{"compound": "SbAs3Se6", "space_group": "P2_1/m, No. 11", "method": "r²SCAN+rVV10", "incompressibility [GPa]": 27}
{"compound": "ScHf4Ir2Cu3Sn2Ge3", "space_group": "C2, No. 5", "method": "r²SCAN", "incompressibility [GPa]": 132}
{"compound": "CaSbAsO6", "space_group": "P312", "method": "r²SCAN+rVV10", "incompressibility [GPa]": 125}
{"compound": "Ti3Sn2O8", "space_group": "R32, No. 155", "method": "r²SCAN", "incompressibility [GPa]": 33}
{"compound": "Co3IrPd2", "space_group": "Amm2, No. 38", "method": "r²SCAN", "incompressibility [GPa]": 214}
{"compound": "RbZr10O4N8", "space_group": "P2/m, No. 10", "method": "r²SCAN", "incompressibility [GPa]": 137}
{"compound": "ZrTi7N8", "space_group": "Fm-3m, No. 225", "method": "r²SCAN", "incompressibility [GPa]": 289}
{"compound": "TbMoSi", "space_group": "Pmmn, No. 59", "method": "r²SCAN", "incompressibility [GPa]": 115}